| formula | space group | system | theory | remark | result |
|---|---|---|---|---|---|
| NaLiMgTe2 | P3m1 | - | optB86b-vdW | - | magnetic moment 0.0 μB per atom |
| TaFeRuAl | F-43m | - | r²SCAN | - | elastic shear modulus 148 GPa; Young's modulus E 371 GPa |
| (0001)-oriented LiNbO2 surface | P63/mmc | - | r²SCAN | - | surface energy 1.1 J/m2 |
| RbYTeSe | R3m | - | r²SCAN | - | bulk modulus 34 GPa |
| Ta2Cu2In | P4/nmm | - | r²SCAN | - | atomic volume 16 Å³ per atom |
| delafossite AgScO2 | R-3m | - | r²SCAN | - | ρ 5.57 g/cm^3; formation energy with respect to competing phases -32 meV/atom; cohesive energy per atom 5.64 eV/atom |
| K2TiTe3 | C2/m | - | r2SCAN+rVV10 | - | ΔH_f -1.0 eV/atom |
| Y4Bi4PdSn7O28 | P1 | - | r2SCANh | - | atomic volume 13 Å³ per atom |
| (001)-oriented ScHfN2 surface | P4/nmm | slab: large | r²SCAN | - | r²SCAN adsorption energy of H -0.52 eV |
| ZrTa2C3 | Immm | - | r²SCAN | - | ΔH_f -0.8 eV/atom |
| Sr8O7 | Fm-3m | - | r²SCAN | - | magnetic moment 0.0 μB per atom |
| Th3Pt3Sb4 | I-43d | - | r²SCAN | - | bulk modulus 121 GPa |
| TaNiSi | F-43m | - | r²SCAN | - | atomic volume 15 Å³ per atom |
| Ag3CdGa2Te6 | Pm | - | r²SCAN | - | elastic shear modulus 12 GPa; Young's modulus E 33 GPa |
| ScHf6Pt7Ge7 | R3 | neutral missing hafnium atom, Hf-rich chemical potentials | r²SCAN | - | formation energy 4.7 eV |
| As4S6 | Fd-3m | - | r2SCAN+rVV10 | - | crystal lattice energy 94.9 kJ mol⁻¹ |
| CdCN2 | R-3m | - | r2SCAN+rVV10 | - | ΔH_f -0.1 eV/atom |
| MgZnAlO2(BO3) | Pbam | (201) surface | r²SCAN | may be polar | surface energy 1.3 J/m2 |
| Rb2CuVTe2Se2 | C2/c | - | r2SCAN+rVV10 | - | fractional area of the dominant set of symmetry-equivalent faces on the Wulff polyhedron 39 %; flatness of the equilibrium crystal habit 1.26; sphericity Ψ of the equilibrium particle shape 0.81 |
| (11-20)-oriented LuAlO3 surface | P63cm | - | r²SCAN | - | surface energy 1.0 J/m2 |
| LuCuSe2 | Pnma | - | HSE06 | - | calculated VBM–CBM gap 2.2 eV |
| MgHf4O9 | I-4 | - | r²SCAN | - | ρ 9.30 g/cm^3; cohesive energy per atom 7.44 eV/atom |
| BaMoO3 | P4/mmm | - | r2SCAN+U | - | atomic volume 14 Å³ per atom |
| Zr5O6S4 | I4/mmm | - | G0W0 with the Wannier-Mott model (from r2SCAN) | with the binding by the Wannier-Mott model | calculated optical bandgap at the G0W0/BSE level 2.14 eV; lowest zero-momentum exciton energy E_X (G0W0/BSE) 2.14 eV |